Computed values

RbBi2CuBr8 (P-1); r2SCAN+rVV10; V/N: 34.9 Å^3/atom
lanthanum palladium silicide (La2Pd6Si) (No. 166); r²SCAN; ΔHf: -0.90 eV/atom
Ba-Sr-Ag-Zn compound Ba3Sr3AgZn2 (No. 189); r²SCAN; mean Bader effective charge QB of Ba: 0.94 e; mean Bader effective charge QB of Sr: 1.00 e; mean Bader effective charge QB of Ag: -2.22 e; mean Bader effective charge QB of Zn: -1.80 e
barium copper iridium oxide (Ba2CuIrO6) (No. 139); r²SCAN; magnitude of the spin contribution to the copper magnetic moment in the presence of SOC: 0.64 μ_B; magnitude of the spin contribution to the iridium magnetic moment in the presence of SOC: 1.02 μ_B; magnitude of the spin contribution to the oxygen magnetic moment in the presence of SOC: 0.18 μ_B
La2RhTe (R-3m); r2SCAN+rVV10; D(EF) with spin-orbit interaction: 0.64 per eV per atom
silver nickel chloride (Ag2NiCl4) (No. 65); HSE06; calculated bandgap: 2.94 eV
calcium bismuth tin oxide (CaBi2SnO6) (No. 146); r²SCAN; in-plane (ab) electron effective mass: 1.2 mₑ; electron effective mass along [001]: 0.71 mₑ
cesium tungsten oxide (Cs2WO4) (No. 62); r²SCAN; mh* (∥ a): 7.0 mₑ; hole eff. mass (b direction): 22 mₑ
Cs8OCl3F3 (No. 166); r2SCAN+rVV10; Vzz at the O nucleus: 0.198 ×10²¹ V/m²; EFG asymmetry (O): 0.00; O quadrupolar coupling constant CQ (absolute value): 0.122 MHz; maximum oxygen nuclear quadrupole resonance (NQR) frequency: 0.037 MHz; Vzz at the Cl nucleus: -1.13 ×10²¹ V/m²; EFG asymmetry (Cl): 0.03
nickel technetium bromide (NiTcBr6) (No. 162); r2SCAN+U+rVV10; Tc quadrupolar coupling constant CQ (absolute value): 0.124 MHz; maximum technetium nuclear quadrupole resonance (NQR) frequency: 0.021 MHz; Vzz at the Br nucleus: -29.2 ×10²¹ V/m²; EFG asymmetry (Br): 0.83; Br quadrupolar coupling constant CQ (absolute value): 218 MHz; maximum bromine nuclear quadrupole resonance (NQR) frequency: 121 MHz
ordered KHg0.5Zn1.5F6 (No. 12); r²SCAN; DOS(EF): 0.24 per eV per atom
Nb-Ru compound Nb13Ru3 (No. 38); r²SCAN; imaginary part of the interband dielectric function at 0.5 eV: 105; imaginary part of the interband dielectric function at 0.75 eV: 67; imaginary part of the interband dielectric function at 1 eV: 55; imaginary part of the interband dielectric function at 1.25 eV: 47; imaginary part of the interband dielectric function at 1.5 eV: 38; imaginary part of the interband dielectric function at 2 eV: 30